Sr3V2O3S4 (P63) was studied in r2SCAN, where its theoretical energy gap equals 0.27 eV.

Within r2SCAN, orthorhombic Li3BS3 (Pnma, #62) (temp. 600 K) is found to have a frequency at 50% cumulative lattice thermal conductivity of 49 cm-1 and a frequency at 90% cumulative lattice thermal conductivity of 122 cm-1.